First-principles data

ZrNiAl-type YbPdSn by r²SCAN → absorptive part of the interband relative permittivity at 0.5 eV 67, absorptive part of the interband relative permittivity at 0.75 eV 43, absorptive part of the interband relative permittivity at 1 eV 19, absorptive part of the interband relative permittivity at 1.25 eV 22, absorptive part of the interband relative permittivity at 1.5 eV 23, absorptive part of the interband relative permittivity at 2 eV 21
Zr9Nb4O3 in P6_3/mmc by r²SCAN → absorptive part of the interband relative permittivity at 3 eV 17, absorptive part of the interband relative permittivity at 5 eV 9.9
SrRuSn2 in P2_1/m by r²SCAN → absorptive part of the interband relative permittivity at 3 eV 8.8, absorptive part of the interband relative permittivity at 5 eV 6.5
Mg2RuGa3 in Cmcm by r²SCAN → absorptive part of the interband relative permittivity at 3 eV 19, absorptive part of the interband relative permittivity at 5 eV 10
Ba4Mg3In in P4/mmm by r²SCAN → absorptive part of the interband relative permittivity at 0.5 eV 57, absorptive part of the interband relative permittivity at 0.75 eV 42, absorptive part of the interband relative permittivity at 1 eV 18, absorptive part of the interband relative permittivity at 1.25 eV 14, absorptive part of the interband relative permittivity at 1.5 eV 12, absorptive part of the interband relative permittivity at 2 eV 14
Ca2Ga3Si in Pmm2 by r²SCAN → absorptive part of the interband relative permittivity at 3 eV 12, absorptive part of the interband relative permittivity at 5 eV 7.4
Ba2AuIn in P4/mmm by r²SCAN → absorptive part of the interband relative permittivity at 3 eV 6.0, absorptive part of the interband relative permittivity at 5 eV 4.0
BaPdAgSn2 in P4/nmm by r²SCAN → absorptive part of the interband relative permittivity at 0.5 eV 47, absorptive part of the interband relative permittivity at 0.75 eV 34, absorptive part of the interband relative permittivity at 1 eV 27, absorptive part of the interband relative permittivity at 1.25 eV 21, absorptive part of the interband relative permittivity at 1.5 eV 18, absorptive part of the interband relative permittivity at 2 eV 11
CaNiIr2Al4 in R-3m by r²SCAN → absorptive part of the interband relative permittivity at 0.5 eV 57, absorptive part of the interband relative permittivity at 0.75 eV 32, absorptive part of the interband relative permittivity at 1 eV 19, absorptive part of the interband relative permittivity at 1.25 eV 21, absorptive part of the interband relative permittivity at 1.5 eV 22, absorptive part of the interband relative permittivity at 2 eV 17
Sc6SiAs2Se3 in C2/m by r²SCAN → absorptive part of the interband relative permittivity at 0.5 eV 1.7, absorptive part of the interband relative permittivity at 0.75 eV 1.1, absorptive part of the interband relative permittivity at 1 eV 3.0, absorptive part of the interband relative permittivity at 1.25 eV 5.6, absorptive part of the interband relative permittivity at 1.5 eV 7.1, absorptive part of the interband relative permittivity at 2 eV 10
Hf2MnCu in Fm-3m by r²SCAN → absorptive part of the interband relative permittivity at 0.5 eV 45, absorptive part of the interband relative permittivity at 0.75 eV 39, absorptive part of the interband relative permittivity at 1 eV 30, absorptive part of the interband relative permittivity at 1.25 eV 33, absorptive part of the interband relative permittivity at 1.5 eV 25, absorptive part of the interband relative permittivity at 2 eV 22
LaNi3Pt2 in Cmmm by r²SCAN → absorptive part of the interband relative permittivity at 3 eV 13, absorptive part of the interband relative permittivity at 5 eV 6.5
Ca3Ag2Au in Cmmm by r²SCAN → absorptive part of the interband relative permittivity at 3 eV 4.2, absorptive part of the interband relative permittivity at 5 eV 3.6
Sc6As2P3Te in C2/m by r²SCAN → absorptive part of the interband relative permittivity at 0.5 eV 1.8, absorptive part of the interband relative permittivity at 0.75 eV 2.0, absorptive part of the interband relative permittivity at 1 eV 4.3, absorptive part of the interband relative permittivity at 1.25 eV 8.8, absorptive part of the interband relative permittivity at 1.5 eV 10, absorptive part of the interband relative permittivity at 2 eV 12
Mg2AuIn2 in I4/mmm by r²SCAN → absorptive part of the interband relative permittivity at 3 eV 4.4, absorptive part of the interband relative permittivity at 5 eV 1.5
Pt5Au3 in Cmmm by r²SCAN → absorptive part of the interband relative permittivity at 3 eV 10, absorptive part of the interband relative permittivity at 5 eV 4.8
Sr2InAl7 in P-4m2 by r²SCAN → absorptive part of the interband relative permittivity at 3 eV 21, absorptive part of the interband relative permittivity at 5 eV 3.7
Cu10Sn3 in P63/m by r²SCAN → absorptive part of the interband relative permittivity at 0.5 eV 67, absorptive part of the interband relative permittivity at 0.75 eV 25, absorptive part of the interband relative permittivity at 1 eV 15, absorptive part of the interband relative permittivity at 1.25 eV 24, absorptive part of the interband relative permittivity at 1.5 eV 36, absorptive part of the interband relative permittivity at 2 eV 19
La3Pd3Zn in Cmcm by r²SCAN → absorptive part of the interband relative permittivity at 3 eV 9.0, absorptive part of the interband relative permittivity at 5 eV 7.2
TiAuGa in P6_3/mmc by r²SCAN → absorptive part of the interband relative permittivity at 3 eV 15, absorptive part of the interband relative permittivity at 5 eV 10
Tl2AgCuSe4 in I-4 by r²SCAN+rVV10 → absorptive part of the interband relative permittivity at 3 eV 4.3, absorptive part of the interband relative permittivity at 5 eV 6.3
Ru2VIn in P4/mmm by r²SCAN → absorptive part of the interband relative permittivity at 0.5 eV 16, absorptive part of the interband relative permittivity at 0.75 eV 19, absorptive part of the interband relative permittivity at 1 eV 30, absorptive part of the interband relative permittivity at 1.25 eV 28, absorptive part of the interband relative permittivity at 1.5 eV 33, absorptive part of the interband relative permittivity at 2 eV 36
Cu3Ag4 in I4/mmm by r²SCAN → absorptive part of the interband relative permittivity at 0.5 eV 44, absorptive part of the interband relative permittivity at 0.75 eV 14, absorptive part of the interband relative permittivity at 1 eV 4.8, absorptive part of the interband relative permittivity at 1.25 eV 2.2, absorptive part of the interband relative permittivity at 1.5 eV 1.2, absorptive part of the interband relative permittivity at 2 eV 2.3
ZrPdAu4 in C2/m by r²SCAN → absorptive part of the interband relative permittivity at 0.5 eV 36, absorptive part of the interband relative permittivity at 0.75 eV 39, absorptive part of the interband relative permittivity at 1 eV 44, absorptive part of the interband relative permittivity at 1.25 eV 35, absorptive part of the interband relative permittivity at 1.5 eV 26, absorptive part of the interband relative permittivity at 2 eV 20